Computed values

[HSE06] Ag3PS4 (Pmn2_1), Sb atom occupying a P lattice site, substituted fraction x = 1/4 (remark: doubtful: it includes the strain energy of another functional's geometry): substitution energy E_sub = 0.8 eV
[rVV10] Sn4AsTe7 (P-3m1), Br atom occupying a Te lattice site (site 4 of 4), substituted fraction x = 1/21: substitution energy E_sub = -1.2 eV
[r2SCAN+D3(BJ)-ATM] α-Cs2CdI4 (P2_1/m), Au atom occupying a Cd lattice site, substituted fraction x = 1/4: substitution energy E_sub = 2.7 eV
[PBEsol] TiAg2Al9 (P4/mmm), Mg atom occupying an Ag lattice site, substituted fraction x = 1/8: substitution energy E_sub = -0.1 eV
[r2SCAN+SOC] Mg2GaPN4 (Pmn2_1), As atom occupying a N lattice site (site 3 of 3), substituted fraction x = 1/16 (remark: doubtful: it includes the strain energy of another functional's geometry): substitution energy E_sub = 2.8 eV
[PET-OMat-S (machine-learned potential)] Sr2RuPt3Ge4 (P-4m2), Ag atom occupying a Pt lattice site (4-fold site), substituted fraction x = 1/9: substitution energy E_sub = 1.7 eV
[PBEsol] tetragonal zircon BiVO4 (I41/amd), Ca substituting for Bi, 1 in 6: substitution energy E_sub = -2.6 eV
[MACE-MPA-0 (machine-learned potential)] MgScAu2Si2 (Amm2), Ge substituting for Si, 1 in 8: substitution energy E_sub = 0.0 eV
[HSE06] Zr6C2N (P-31m), Ti atom occupying a Zr lattice site, substituted fraction x = 1/18 (remark: doubtful: the cells may differ in a second way, such as a distortion that only some of them made, so their differences needn't come from the stated change): substitution energy E_sub = 0.1 eV
[MS0] WH (P-3m1), Ta substituting for W, 1 in 18 (remark: doubtful: it includes the strain energy of another functional's geometry): substitution energy E_sub = -0.3 eV
[SevenNet-0 (machine-learned potential)] FeGa3 (P4_2/mnm), Ru atom occupying a Fe lattice site, substituted fraction x = 1/8: substitution energy E_sub = -0.3 eV
[WC] HfS2Cl2, I atom occupying a Cl lattice site in a sheet, substituted fraction x = 1/12 (remark: doubtful: it includes the strain energy of another functional's geometry): substitution energy E_sub = 1.0 eV
[SevenNet-l3i5+D3(BJ) (machine-learned potential)] LiBa2CuP2 (P-6m2), Cd substituting for Li, 1 in 4: substitution energy E_sub = 0.6 eV
[HSE06] V2CrGaO6 (R3), Pb substituting for V (site 1 of 2), 1 in 8 (remark: doubtful: it includes the strain energy of another functional's geometry): substitution energy E_sub = 6.8 eV
[LDA] CsSnTe2S (P-1), Cl atom occupying a S lattice site, substituted fraction x = 1/6 (remark: doubtful: it includes the strain energy of another functional's geometry): substitution energy E_sub = -0.6 eV
[vdW-DF3-opt2] Hf2Ni2AlSb (Fdd2), Zr atom occupying a Hf lattice site, substituted fraction x = 1/8: substitution energy E_sub = -0.2 eV
[r2SCAN] ScInAlN3 (P2/m), Sn atom occupying an Al lattice site, substituted fraction x = 1/4: substitution energy E_sub = 3.8 eV
[PET-OMat-S (machine-learned potential)] CsCl-type FeSi, Mn atom occupying a Fe lattice site, substituted fraction x = 1/16: substitution energy E_sub = 0.1 eV
[BEEF-vdW] Cu2ZnSnS4 (I-42m), Hg atom occupying a Zn lattice site, substituted fraction x = 1/4 (remark: doubtful: it includes the strain energy of another functional's geometry): substitution energy E_sub = 1.7 eV
[LDA] Ni2Al9 (P2_1/c), Zn atom occupying an Al lattice site (site 5 of 5), substituted fraction x = 1/36 (remark: doubtful: it includes the strain energy of another functional's geometry): substitution energy E_sub = 0.2 eV
[HSE06] BaNb4O6 (Cmmm), P atom occupying an O lattice site (4-fold site), substituted fraction x = 1/18 (remark: doubtful: it includes the strain energy of another functional's geometry): substitution energy E_sub = 6.5 eV
[SCAN] Sc4C3 (I-43d), Sr atom occupying a Sc lattice site, substituted fraction x = 1/16 (remark: doubtful: it includes the strain energy of another functional's geometry): substitution energy E_sub = 3.6 eV
[r2SCAN+rVV10] Cd2Zn4S3Te3 (P3m1), Sb atom occupying a Cd lattice site (next to 3 S and 1 Te), substituted fraction x = 1/8: substitution energy E_sub = 2.7 eV
[HSE06] Cs2PdI2Cl4 (I4/mmm), K atom occupying a Cs lattice site, substituted fraction x = 1/8 (remark: doubtful: it includes the strain energy of another functional's geometry): substitution energy E_sub = 0.4 eV